{"compound": "TaAgS2(10-10)", "space_group": "P63/mmc", "system": "slab thickness = 14.2 Å", "method": "HSE06", "E_vac − EF [eV]": 4.5}
{"compound": "SrHgO2(10-10)", "space_group": "R-3m", "system": "slab thickness = 11.0 Å", "method": "r2SCAN", "E_vac − EF [eV]": 3.8}
{"compound": "CaFeIrP2(100)", "space_group": "I-4m2", "system": "slab thickness = 5.8 Å", "method": "HSE06", "remark": "doubtful: the cells may differ in a second way, such as a distortion that only some of them made, so their differences needn't come from the stated change", "E_vac − EF [eV]": 4.1}
{"compound": "Y4CoPd(001)", "space_group": "C2/c", "system": "slab thickness = 7.6 Å", "method": "r2SCAN+rVV10", "E_vac − EF [eV]": 3.0}